Simulation summary

We ran DD-r2SCAN + one-dimensional multiphonon theory with HSE06 coupling on a hydrogen interstitial next to a hydrogen interstitial in β-Si<sub>3</sub>N<sub>4</sub> (P6<sub>3</sub>/m) (spin-polarized, total moment 1 μB at charge state -1 and 0 μB at charge state -2, not the lowest-energy structure but a metastable one at charge state -1) (remark: one charge is never the lowest (negative U); the pair isn't bound at some charges; such values missed their lab check badly, and real capture can be far faster) and found that its direct MPE electron capture cross section at 300 K (initial charge -1) is 7.8e-22 cm².